First-principles data

With DFT-HSE06, we obtain for the Au_Si defect in 4H-silicon carbide [P6_3mc] (4H polytype, charge +1, spin 1, on the hexagonal site of Si, about Cs symmetry, nucleus: C with 3 Si at 1.86 Å and 1 Au at 2.12 Å, 3.47 Å from the atom with the most spin) (remark: the ground state is unsure) a ¹³C hyperfine tensor eigenvalue with the smallest absolute value of -1.20 MHz, an intermediate-magnitude principal value of the ¹³C hyperfine tensor of 2.76 MHz, a largest-magnitude principal value of the ¹³C hyperfine tensor of 53.1 MHz and a part of the ¹³C hyperfine constant a_iso due to core-electron spin polarization of -21.9 MHz.

Calculations on C on B's site next to a vacancy of B in BN [F-43m] (charge 0, spin 1, about Cs symmetry, nucleus: C with 4 N at 1.40 to 1.53 Å, part of the defect, 4.04 Å from the atom with the most spin) with DFT-HSE06 yield a ¹³C hyperfine tensor eigenvalue with the smallest absolute value of -0.46 MHz, an intermediate-magnitude principal value of the ¹³C hyperfine tensor of -0.58 MHz, a largest-magnitude principal value of the ¹³C hyperfine tensor of 0.64 MHz and a part of the ¹³C hyperfine constant a_iso due to core-electron spin polarization of 0.00 MHz.

With DFT-HSE06, we obtain for the Na_C defect in diamond (carbon) (charge -2, spin 1/2, about C3v symmetry, nucleus: C with 4 C at 1.52 to 1.54 Å, 3.63 Å from the atom with the most spin, mean of 3 alike) a ¹³C hyperfine tensor eigenvalue with the smallest absolute value of 9.38 MHz, an intermediate-magnitude principal value of the ¹³C hyperfine tensor of 9.63 MHz, a largest-magnitude principal value of the ¹³C hyperfine tensor of 14.8 MHz and a part of the ¹³C hyperfine constant a_iso due to core-electron spin polarization of -1.33 MHz.